Crystal & System & Theory & Remark & Reaction energy without zero-point or thermal corrections [eV] & Δ$_{r}$G at 200 °C, p$_{i}$ = 1 bar for every gas [eV] & Δ$_{r}$G at 300 °C, p$_{i}$ = 1 bar for every gas [eV] & Δ$_{r}$G at 400 °C, p$_{i}$ = 1 bar for every gas [eV] \\
\hline
reaction Mo(N(CH3)2)4(g) + 2 chd(g) → Mo(s) + 2 cyclo[CH2CH2CH2CH2CHCH](g) + 4 CH3NCH2(g) & chd: 1,3-cyclohexadiene & rev-vdW-DF2 & this method missed its lab check, putting depositions too far uphill & 0.58 & -1.81 & -2.26 & -2.71 \\